Calculated properties

Na2ZnGa3F12 in P-1 by r2SCAN -> shear modulus of elasticity 34 GPa, elastic modulus 87 GPa
TlSrMg₃V₃O₁₂ in Imma by r2SCAN -> magnetization M 0.00 μB/atom
Ni2Ge in Pnma, (013) surface, no spin by r2SCAN -> specific surface energy 1.50 J m⁻²
Na₂PdH₄ (sodium palladium hydride) in Cmce by r2SCAN+rVV10 -> shear modulus of elasticity 23 GPa, elastic modulus 56 GPa
NaCu₃TiSe₄ (sodium copper titanium selenide) in P4̄3m, temperature: 300 by derived from AMSET without the carriers' screening of phonons (r2SCAN's bands fitted to HSE06's, with spin-orbit coupling), and from the phonons' Boltzmann equation (r2SCAN) -> peak n-type ZT at 300 K with the calculated lattice thermal conductivity 0.25
Mg₃WO₆ (magnesium tungsten oxide) in R3 by r2SCAN+U -> magnetization M 0.00 μB/atom
ScTeI in Pmmn, carriers: electrons by PBEsol, with HSE06's band energies -> μn from full matrix elements, maximum over axes 33 cm² V⁻¹ s⁻¹, weighted electron mobility μ(m*_DOS/me)^(3/2) 43 cm² V⁻¹ s⁻¹, electron momentum relaxation time 11 fs, absolute value of the Seebeck coefficient S at n = 10¹⁸ cm⁻³ (n-type, same model) 510 uV/K, share of electron resistivity from LA and TA phonon scattering (nearest 5%) 5 %, DOS effective mass m*d of electrons with HSE06 band energies 1.46 m0
OF₂ in Aea2 by rev-vdW-DF2 -> magnetization M 0.00 μB/atom
Au₅Pb intermetallic in P6/mmm by PBEsol -> calculated electronic band gap 0.00 eV
BeGeF₆ in R3̄ by HSE06 -> calculated Eg (direct) 8.62 eV, bandgap calculated with spin–orbit coupling (SOC) 8.60 eV
ordered GeSe₀.₇₅S₀.₂₅ in P1̄ by r2SCAN+D4 -> E_f -0.23 eV/atom
ScZr₄B₄C₃ in P3̄m1 by r2SCAN -> E_f -0.96 eV/atom
BiVO₄ (bismuth vanadium oxide) in C2 by r2SCAN -> E_f -2.06 eV/atom
Ba₂Zn₂BrF₇ in P2₁/m by r2SCAN -> shear modulus of elasticity 28 GPa, elastic modulus 72 GPa
CdGe8S in R3m, (0001) surface by r2SCAN (remark: may be polar) -> specific surface energy 0.80 J m⁻²
MgAl₂ intermetallic in P6₃/mmc by r2SCAN -> mean atomic volume 18.3 Å3/atom
ScIn₂S₄ (scandium indium sulfide) in P1 by r2SCAN+rVV10 -> shear modulus of elasticity 21 GPa, elastic modulus 55 GPa
Bi2Se2O9 in P21/c, temperature: 300 by Boltzmann equation in PET-MAD, on a structure that the potential relaxed and DFT didn't -> MLIP-BTE average phonon linewidth normalized by frequency at 300 K 19.50 %
GaSeCl (010) in Pmn2₁ by r2SCAN+rVV10 -> ionization energy 7.64 eV
Ge₂TeI₂ in R3̄m by HSE06 -> calculated Eg (direct) 1.71 eV
ordered W₀.₅Mo₀.₅N₂ in P6̄m2, temperature: 300, grain: 20, mass of: W, mass: 88.9 by Boltzmann equation in the hybrid HSE06, with W's mass set to 88.9 -> direction-averaged κL (20 nm grains, 300 K, HSE06 phonon BTE, one element's mass modified) 19.22 W/(m K)
Ti₂NbCN₂ in P3̄m1 by r2SCAN -> calculated electronic band gap 0.00 eV
Co6Ni9Ga in R-3m, (10-11) surface by r2SCAN -> specific surface energy 2.29 J m⁻²
GaGe (gallium germanide) in Cmcm by r2SCAN -> mean atomic volume 21.0 Å3/atom